crystal; case; theory; remark; result
interstitial chlorine in amorphous indium gallium oxide (In:Ga = 2:1); at a site where it rests at charge -1 as a chloride ion, with Cl bonded to In at 2.47 Å, Ga at 2.70 Å, In at 2.83 Å, Fermi level at the conduction band minimum, against ½Cl2; HSE06 (relaxed in HSE06); "a learned potential made the glass; not checked against measurements; one site in one model; includes a lasting rearrangement of the glass"; charged-state formation energy (q = -1) -0.31 eV
interstitial H near the interface of Al2O3 on As-terminated In0.5Ga0.5As(001); 1.6 Å into the In0.5Ga0.5As from interface 2, the lower As-terminated (001) face of In0.5Ga0.5As against Al2O3, bonded to 1 As at charge +1, bonded to 1 As at charge -1, Fermi level at the VBM of In0.5Ga0.5As, against H2 molecules; r2SCAN meta-GGA; "one site in one model; not converged with the cell's size; not checked against measurements"; ΔHf (q = -1) 0.72 eV
Cl_O in amorphous In-Ga-Zn-O (In:Ga:Zn = 1:1:2); Fermi level at the conduction band edge, reference states ½Cl2 and ½O2, oxygen site with original nearest neighbors Ga (1.88 Å) and Zn (2.02, 2.07, 2.08 Å); r2SCAN meta-GGA; "a learned potential made the glass; not checked against measurements; one site in one model; may include the glass's own relaxation; in a larger cell the conduction band may take its electrons"; charged-state formation energy (q = -1) 4.00 eV
interstitial oxygen in amorphous indium gallium zinc oxide (In:Ga:Zn = 4:2:3); peroxide-type site, coordination in charge state 0: O_a (Ga 1.92 Å, Zn 2.08 Å), O_b (Zn 1.94 Å, Zn 1.99 Å), Fermi level: CBM, reference: ½O2; r2SCAN meta-GGA; "a learned potential made the glass; not checked against measurements, and a related check on crystals missed; a single hole may be bound too weakly; one site in one model"; charged-state formation energy (q = -1) 0.46 eV
an O vacancy near the interface of amorphous SiO2 on amorphous InGaZnO4; 4.3 Å into the amorphous SiO2 from interface 2, at a site bonded to 2 Si, Fermi level at the VBM of amorphous InGaZnO4, against O2 molecules; HSE06 hybrid DFT; "one site in one model; not converged with the cell's size; not checked against measurements"; ΔHf (q = +1) 4.11 eV
Cl_O in amorphous In-Ga-Zn-O (In:Ga:Zn = 3:1:1); O site with Ga–O = 1.83 Å and In–O = 2.07, 2.20 Å before defect formation, EF = E_CBM, chemical potentials from ½Cl2 and ½O2; HISS; "a learned potential made the glass; not checked against measurements; one site in one model"; charged-state formation energy (q = +1) 1.89 eV
atomic H adsorbed on Si-terminated tetragonal MoSi2(112) precovered with 4.0 N(CH3)2 per nm²; 1.24 nm² of surface per periodic cell; r²SCAN+rVV10//rev-vdW-DF2; the same calculation in rev-vdW-DF2 missed its lab check on clean surfaces; "ΔE_form, H2(g) reference -0.38 eV; shift in adsorption energy vs. the clean surface (positive if weaker) 0.24 eV"
CH2CHC adsorbed on the Ru(10-11) surface; -; r²SCAN+rVV10//rev-vdW-DF2; the same calculation in rev-vdW-DF2 missed its lab check; formation energy ΔEf with respect to gaseous CH4 and H2 1.99 eV
O vacancy near the o-Hf0.5Zr0.5O2(100)/a-SiO2 interface; 1.9 Å into the amorphous SiO2 from interface 1, at a site bonded to 2 Si, Fermi level at the VBM of orthorhombic Hf0.5Zr0.5O2, against O2 molecules; r2SCAN meta-GGA; "one site in one model; not checked against measurements"; "ΔHf (q = +1) 4.64 eV; ΔHf (q = 0) 4.97 eV"
Co(CO) adsorbed on Si-terminated CoSi2(111) precovered with 2.7 Co per nm²; 1.12 nm² cell; r²SCAN+rVV10//rev-vdW-DF2; "the same calculation in rev-vdW-DF2 missed its lab check on clean surfaces; may include the slab's own magnetism"; "reaction energy to form it from solid cobalt and gaseous CH4, H2O and H2 1.26 eV; shift in adsorption energy vs. the clean surface (positive if weaker) 0.41 eV"
CHCHCO adsorbed on the Rh(211) surface; -; optB88-vdW//rev-vdW-DF2; the same calculation in rev-vdW-DF2 missed its lab check; E_f [CH4(g)/H2O(g)/H2(g) reference] 2.94 eV
AlH3Cl adsorbed on the (110) facet of Al3Ti with Al as the terminating layer; -; RPBE//rev-vdW-DF2; "the same calculation in rev-vdW-DF2 missed its lab check; some starts fell apart, so it may be short-lived"; formation energy with Al(s), HCl(g) and H2(g) as reference states -1.50 eV
cyclo[CH(SiCl2)CHCHCHCH] adsorbed on Sc/Si-terminated ScSi(010) (axes c < a < b); -; optB88-vdW//rev-vdW-DF2; "the same calculation in rev-vdW-DF2 missed its lab check; the program warned about an electronic state"; formation energy ΔEf with respect to gaseous HCl, SiH4, CH4 and H2 1.54 eV
Co(CO)3 adsorbed on Al/Co-terminated CoAl(110); -; optB88-vdW//rev-vdW-DF2; the same calculation in rev-vdW-DF2 missed its lab check; reaction energy to form it from solid cobalt and gaseous CH4, H2O and H2 3.18 eV
an O vacancy near the interface of Hf0.5Zr0.5O2/SiO2 on Si(001); 0.8 Å into the amorphous SiO2 from interface 3, the second interface of SiO2 with Hf0.5Zr0.5O2, at a site bonded to 1 Hf + 1 Si + 1 Zr, Fermi level at the VBM of Si, against O2 molecules; HISS; "one site in one model; the defect moves or rebonds away from this site; not converged with the cell's size; not checked against measurements"; ΔHf (q = 0) 5.60 eV
F_O in amorphous In-Ga-Zn-O (In:Ga:Zn = 1:3:6); in place of O that was bonded to Zn at 1.92 and 1.97 Å, Ga at 2.03 Å and In at 2.23 Å, Fermi energy at the conduction band edge, with respect to ½F2 and ½O2; r2SCAN meta-GGA; "a learned potential made the glass; not checked against measurements; one site in one model; a lower form of another sort isn't counted"; charged-state formation energy (q = +1) -0.67 eV
CHCHC adsorbed on Ir(111) with an O precoverage of 3.9 nm⁻²; 1.03 nm² of surface per periodic cell; r²SCAN+rVV10//rev-vdW-DF2; the same calculation in rev-vdW-DF2 missed its lab check on clean surfaces; "formation energy ΔEf with respect to gaseous CH4 and H2 3.53 eV; shift in adsorption energy vs. the clean surface (positive if weaker) 0.43 eV"
interstitial C near the interface of SiO2 on the polar faces of 4H-SiC; 0.9 Å into the amorphous SiO2 from interface 1, the Si face, (0001), of 4H-SiC against SiO2, bonded to 1 C + 1 O + 1 Si at charge +2, bonded to 1 C + 2 Si at charge -2, Fermi level at the VBM of 4H-SiC, against graphite; r2SCAN meta-GGA; "one site in one model; not checked against measurements"; ΔHf (q = +1) 0.18 eV
one added water molecule (whole or as two hydroxyls) in amorphous In-Ga oxide (In:Ga = 1:2); mean over sites beside voids, Fermi level at the conduction band minimum, against water vapour; HISS; "a learned potential made the glass; not checked against measurements, and a related check on crystals missed; without dispersion"; "formation energy (charge 0, as two hydroxyls) -0.87 eV; formation energy (charge 0, as a whole molecule) -0.07 eV"
Si monovacancy in the vicinity of the Si0.75Ge0.25(001)/SiO2 interface with Si0.75Ge0.25 biaxially strained to the Si lattice parameter; 3.3 Å into the Si0.75Ge0.25 from interface 2, at a site bonded to 1 Ge + 3 Si, Fermi level at the VBM of Si0.75Ge0.25, against Si; HSE06 hybrid DFT; "one site in one model; a nearby site is lower; a lower state of another sort isn't counted; not converged with the cell's size; not checked against measurements"; ΔHf (q = +1) 3.40 eV
F_O in amorphous In-Ga-Zn-O (In:Ga:Zn = 2:1:1); in place of O that was bonded to Ga at 1.86 and 1.88 Å, Zn at 2.10 Å and In at 2.14 Å, Fermi energy at the conduction band edge, with respect to ½F2 and ½O2; DD-PBE0; "a learned potential made the glass; not checked against measurements; one site in one model; includes a lasting rearrangement of the glass"; charged-state formation energy (q = -1) 2.61 eV
O2 interstitial in amorphous InGaZnO4 with a low mass density of 5.53 g cm⁻³; site next to a void, relaxing at q = 0 to triplet O2 with no O–metal bonds, Fermi level at the CBM, referenced to gas-phase O2; HISS; "a learned potential made the glass; not checked against measurements, and a related check on crystals missed; without dispersion; one site in one model"; charged-state formation energy (q = 0) 0.01 eV
B adsorbed atomically on IrSi(011) with Si termination (axes b < a < c); -; optB88-vdW//rev-vdW-DF2; the same calculation in rev-vdW-DF2 missed its lab check; formation energy ΔEf with respect to gaseous BH3 and H2 -0.04 eV
near-interface oxygen vacancy in a-Al2O3/a-InGa3Zn2O8; d = 4.2 Å from interface 1 into a-Al2O3, local coordination 4 × Al, EF = EV (a-InGa3Zn2O8), μ ref. O2 molecule; HISS; "one site in one model; not checked against measurements"; "ΔHf (q = +1) 3.12 eV; ΔHf (q = 0) 7.09 eV"
CHCCH/NiSi(111) with mixed Ni/Si termination; -; RPBE//rev-vdW-DF2; the same calculation in rev-vdW-DF2 missed its lab check; formation energy ΔEf with respect to gaseous CH4 and H2 4.26 eV
self-trapped holes (a peroxide at charge +2) in amorphous In-Ga oxide (In:Ga = 1:5); on atoms within a few Å of an O site at the top of the valence band, originally bonded to Ga at 1.82 Å, Ga at 2.07 Å, In at 2.08 Å, Fermi level at the conduction band minimum, against the perfect film; HSE06 (relaxed in HSE06); "a learned potential made the glass; not checked against measurements, and a related check on crystals missed; one site in one model"; charged-state formation energy (q = +2) 4.72 eV
CH3NC(CH3)NCH adsorbed on the Ni(111) surface; -; r²SCAN+rVV10//rev-vdW-DF2; the same calculation in rev-vdW-DF2 missed its lab check; E_f [CH4(g)/NH3(g)/H2(g) reference] 4.48 eV
F on O's site in amorphous In-Zn oxide (In:Zn = 1:3); at an O site originally bonded to Zn at 1.96 Å, Zn at 1.96 Å, Zn at 2.00 Å, Zn at 2.05 Å, Fermi level at the conduction band minimum, against ½F2 and ½O2; HSE06 (relaxed in HSE06); "a learned potential made the glass; not checked against measurements; one site in one model"; charged-state formation energy (q = +1) -0.93 eV
H_i close to the Si(001)–Si4O5N2 boundary; 5.5 Å into the Si from interface 1, bonded to 2 Si at charge +1, bonded to 1 Si at charge -1, Fermi level at the VBM of Si, against H2 molecules; r2SCAN meta-GGA; "one site in one model; not checked against measurements"; "ΔHf (q = +1) 0.91 eV; ΔHf (q = 0) 1.50 eV"
an interstitial N2 molecule in amorphous Ga-Zn oxide (Ga:Zn = 1:1); at a site beside a void where it rests at charge 0 as an N2 molecule, with N bonded to no metal, and N bonded to no metal, Fermi level at the conduction band minimum, against N2 gas; HSE06 hybrid DFT; "a learned potential made the glass; not checked against measurements; without dispersion; one site in one model"; charged-state formation energy (q = 0) 1.44 eV
CCC(C)O adsorbed on the Mo(110) surface; -; optB88-vdW//rev-vdW-DF2; the same calculation in rev-vdW-DF2 missed its lab check; E_f [CH4(g)/H2O(g)/H2(g) reference] 4.44 eV
atomic Cu adsorbed on Al-terminated θ-CuAl2(001); -; r²SCAN+rVV10//rev-vdW-DF2; "the same calculation in rev-vdW-DF2 missed its lab check; the surface itself rearranges"; formation energy relative to Cu(s) 0.40 eV